DFT results

amorphous SiO2 with 4.1 OH per nm², tris(acetylacetonato)iridium adsorbed on a full inhibitor layer of (dimethylamino)trimethylsilane (bound by SiMe3(NMe2) + H* → SiC3H9* + C2H7N; 2.8 per nm²), less one molecule per cell,, 1.45 nm² cell, gas at 10 Pa by transition-state theory on ωB97M-V//r2SCAN+rVV10 (remark: not checked against measurements; one patch of a glass that a learned potential made; the slab has a lower form; with estimated vibrations) -> log10(equilibrium coverage) of the molecularly adsorbed species at 250 °C, as a fraction of sites and with reactions neglected -7.0
Cu (111), bare, MoCl5 adsorbed on a full inhibitor layer of 3-hexyne (bound by hexyne → C6H9* + ½ H2; 2.7 per nm²), less one molecule per cell,, 1.48 nm² cell, gas at 10 Pa by transition-state theory on r2SCAN+rVV10 (remark: not checked against measurements; the inhibitors move aside, over an unknown barrier; with estimated vibrations) -> log10(equilibrium coverage) of the molecularly adsorbed species at 400 °C, as a fraction of sites and with reactions neglected 0.0
a-Al₂O₃ (7.2 OH/nm²), MoF6 adsorbed on a full inhibitor layer of ethanol (bound by EtOH + OH* → C2H5O* + H2O; 5.4 per nm²), 1.11 nm² cell, gas at 10 Pa by transition-state theory on rev-vdW-DF2//r2SCAN+rVV10 (remark: not checked against measurements; one patch of a glass that a learned potential made; the adsorbed precursor has a lower state, perhaps behind a barrier; the slab has a lower form; with estimated vibrations) -> log10(equilibrium coverage) of the molecularly adsorbed species at 400 °C, as a fraction of sites and with reactions neglected -12.4
Ru (0001), bare, bis(ethylcyclopentadienyl)ruthenium adsorbed on a full inhibitor layer of pivalic acid (bound by tBuCOOH → C5H9O2* + ½ H2; 3.8 per nm²), 1.57 nm² cell, gas at 10 Pa by transition-state theory on r2SCAN+rVV10 (remark: not checked against measurements; with estimated vibrations) -> log10(equilibrium coverage) of the molecularly adsorbed species at 250 °C, as a fraction of sites and with reactions neglected -8.7
bare W(110), tetrakis(dimethylamido)hafnium adsorbed on a full inhibitor layer of benzaldehyde (bound by benzaldehyde → C7H5O* + ½ H2; 2.0 per nm²), 1.48 nm² cell, gas at 10 Pa by transition-state theory on rev-vdW-DF2//r2SCAN+rVV10 (remark: not checked against measurements; with estimated vibrations) -> log10(equilibrium coverage) of the molecularly adsorbed species at 250 °C, as a fraction of sites and with reactions neglected -12.3
β-Si₃N₄(0001) with mixed OH/NH termination (6.0 and 6.0 groups per nm², respectively), H2O adsorbed on a full inhibitor layer of (dimethylamino)trimethylsilane (bound by SiMe3(NMe2) + H* → SiC3H9* + C2H7N; 2.0 per nm²), 1.50 nm² cell, gas at 10 Pa by transition-state theory on ωB97M-V//r2SCAN+rVV10 (remark: r2SCAN+rVV10 missed its lab check on layers' densities and losses; the slab has a lower form) -> log10(equilibrium coverage) of the molecularly adsorbed species at 250 °C, as a fraction of sites and with reactions neglected -8.3
amorphous HfO2 with 6.7 OH per nm², tetrakis(ethylmethylamido)hafnium adsorbed on a full inhibitor layer of acetic acid (bound by AcOH + OH* → C2H3O2* + H2O; 6.7 per nm²), less one molecule per cell,, 1.19 nm² cell, gas at 10 Pa by transition-state theory on optB88-vdW//r2SCAN+rVV10 (remark: not checked against measurements; crowded by its periodic images; one patch of a glass that a learned potential made; with estimated vibrations) -> log10(equilibrium coverage) of the molecularly adsorbed species at 250 °C, as a fraction of sites and with reactions neglected -9.1
TiN(100) (clean surface), (benzene)(1,3-cyclohexadiene)ruthenium adsorbed on a full inhibitor layer of bis(dimethylamino)dimethylsilane (bound by SiMe2(NMe2)2 → SiC4H12N* + C2H6N*; 1.1 per nm²), less one molecule per cell,, 1.78 nm² cell, gas at 10 Pa by transition-state theory on r2SCAN+rVV10 (remark: not checked against measurements; with estimated vibrations) -> log10(equilibrium coverage) of the molecularly adsorbed species at 250 °C, as a fraction of sites and with reactions neglected -5.5
bare Mo(110), trimethylgallium adsorbed, 1.12 nm² cell, gas at 10 Pa by transition-state theory on r2SCAN+rVV10 (remark: a lower, reacted state exists) -> log10(equilibrium coverage) of the molecularly adsorbed species at 250 °C, as a fraction of sites and with reactions neglected 0.0
Cu2O(100) with 5.6 bridging OH per nm² (a model of copper's native oxide), carrying the product of O-H* + MoCl5 → O-MoCl4* + HCl, H2 adsorbed, 1.43 nm² cell, gas at 10 Pa by transition-state theory on r2SCAN+rVV10 (remark: not checked against measurements) -> log10(equilibrium coverage) of the molecularly adsorbed species at 250 °C, as a fraction of sites and with reactions neglected -8.7
a-TiO₂ (4.1 OH/nm²), MoO2Cl2 adsorbed on a full inhibitor layer of aniline (bound by aniline + OH* → C6H6N* + H2O; 2.7 per nm²), less one molecule per cell,, 1.46 nm² cell, gas at 10 Pa by transition-state theory on optB88-vdW//r2SCAN+rVV10 (remark: not checked against measurements; one patch of a glass that a learned potential made; with estimated vibrations) -> log10(equilibrium coverage) of the molecularly adsorbed species at 400 °C, as a fraction of sites and with reactions neglected -3.0